First-principles data

CaCo2B2N (I4/mmm) | r2SCAN meta-GGA | DOS within ~0.4 eV of EF 0.475 states/eV per atom | degree of spin polarisation around EF -58.66 % | highest spin magnetic moment among all atomic sites 0.641 μ_B
Y2RuCoSi2 (P-4m2) | DFT (PBEsol) | DOS within ~0.4 eV of EF 0.599 states/eV per atom
MgSc2ZrO (P4/mmm), neutral vacant scandium site, supercell of 40 atoms | DFT (PBEsol) | DOS within ~0.4 eV of EF 0.666 states/eV per atom
Zr5P2Se4 (C2/m) | vdW-DF3-opt1 | DOS within ~0.4 eV of EF 0.376 states/eV per atom